optB86b-vdW+U run on hexagonal Mg₂ZnO₃ (P6₃/mmc) (remark: doubtful: it includes the strain energy of another functional's geometry) finished: ΔE relative to the P-3m1 configuration = -4.744 meV per atom
r2SCAN+rVV10 run on monoclinic CaMgCl₄ (P2/m) finished: ΔE relative to the P-3m1 configuration = -14.22 meV per atom